Simulation summary

We ran rev-vdW-DF2//r2SCAN+rVV10 on the reaction N-H* + N-Sn(NMe2)3* → (N)2Sn(NMe2)2* + HNMe2 (later ligand exchange; following N-H* + Sn(NMe2)4 → N-Sn(NMe2)3* + HNMe2; the grafted Sn is bonded to one NH of the surface) on (0001) surface of β-Si3N4 covered with NH2 (6.0 nm⁻²) and NH (6.0 nm⁻²) (simulation box cross-sectional area: 1.50 nm2) (remark: not checked against measurements) and found that its reaction energy to separated products at the most favourable site found is 0.40 eV.